Computed values

Crystal & Symmetry & Method & Magnetization M [μB per atom] \\
\hline
Ca2MgN & P6_3/mmc, no. 194 & r2SCAN & 0.00 \\
Sc2Re2C3 & C2/m & r2SCAN+rVV10 & 0.00 \\
Sr2Hf(CN2)4 & C2/m, no. 12 & r2SCAN & 0.00 \\
RhTeBr & Pnma, no. 62 & r2SCAN & 0.00 \\
PaZn2Al2 & I4/mmm, no. 139 & r2SCAN & 0.23 \\
RbYH4 & R-3m, no. 166 & r2SCAN & 0.00 \\
K2NbO3(OH) & Cm, no. 8 & PBEsol & 0.00 \\
Ca4Ga2As2S3 & R-3m, no. 166 & PBEsol & 0.00 \\
TeIBr & P2_1/m, no. 11 & r2SCAN+D4 & 0.00 \\
LaAuSb & P63/mmc & r2SCAN+rVV10 & 0.00 \\
Li2Hf3ON4 & Immm, no. 71 & r2SCAN & 0.00 \\
silicon pyrophosphate & P2_1/c, no. 14 & r2SCAN & 0.00 \\